DFT results

According to rev-vdW-DF2, S on Se's site beside a vacancy of Se across the layer in free-standing monolayer 2H-WSe2 has an equilibrium charge state at midgap of 0.00 e.
According to hybrid DFT (HSE06), Pt adsorbed on free-standing single-layer GaS (remark: a charge is only barely stable) has an equilibrium charge state at midgap of 0.00 e, an upper limit of the stable charge-state range of 1 e and a minimum stable defect charge q_min of -1 e.
At the r²SCAN with HSE06 band edges level, Na on Ge's site in zinc-blende GeSi in F-43m (with the pure elements as reservoirs) (remark: not checked against measurements) shows a thermodynamically stable charge state at EF = E_VBM + Eg/2 of 0.00 e.